With revPBE, we obtain for a neutral O vacancy in In2MoO6 (space group P-31m) (27-atom cell, from the pure elements) (remark: doubtful: it includes the strain energy of another functional's geometry) a formation energy E_f of 2.3 eV. With SevenNet-l3i5 (machine-learned potential), we obtain for the Va_Cu⁰ defect in cuprous oxide (Cu₂O) (space group Pn3̄m) (supercell of 24 atoms, under oxygen-rich conditions) a formation energy E_f of -0.2 eV. With GGA-PBE, we obtain for the Biᵢ⁰ defect in Bi₂BrI₅ (space group Cm) (24-atom supercell, elemental reference states) (remark: doubtful: it includes the strain energy of another functional's geometry) a formation energy E_f of 1.8 eV. With r²SCAN, we obtain for the Va_Se⁰ defect (site 6 of 9) in Cd₁₀SSe₉ (space group P1) (40-atom supercell, elemental reference states) (remark: doubtful: it includes the strain energy of another functional's geometry) a formation energy E_f of 2.8 eV. With PBE+D3, we obtain for the Va_Sn⁰ defect in a sheet of tin monoxide (SnO) (supercell of 36 atoms, under oxygen-rich conditions) a formation energy E_f of 1.2 eV. With GGA-PBEsol, we obtain for a neutral Si-on-Ti antisite (site 2 of 2) in TiSiC2 (space group P3m1) (32-atom cell, from the pure elements) (remark: doubtful: it includes the strain energy of another functional's geometry) a formation energy E_f of 0.3 eV. With r²SCAN, we obtain for a neutral C interstitial in TiPdGe (space group P31m) (27-atom cell, from the pure elements) a formation energy E_f of 1.4 eV. Calculations on the Scᵢ⁰ defect in Ta₂ScYO₈ (space group P2) (24-atom supercell, elemental reference states) with GGA-PBEsol yield a formation energy E_f of 2.4 eV. Calculations on the Va_C⁰ defect in CaCH₂O₃Cl (space group C2/m) (32-atom supercell, elemental reference states) with GGA-PBE (remark: doubtful: it includes the strain energy of another functional's geometry) yield a formation energy E_f of 3.2 eV. With GGA-PBEsol, we obtain for the Va_C⁰ defect (site 3 of 5) in ZrHfAl₄C₅ (space group R3m) (33-atom supercell, elemental reference states) a formation energy E_f of 1.3 eV. Calculations on the Siᵢ⁰ defect in silicon (Si) (32-atom supercell, elemental reference states) with MACE-MPA-0 (machine-learned potential) yield a formation energy E_f of 2.9 eV. With GGA-PBEsol, we obtain for a neutral Ta vacancy in HfTaC2 (space group R-3m) (28-atom cell, from the pure elements) a formation energy E_f of 6.6 eV.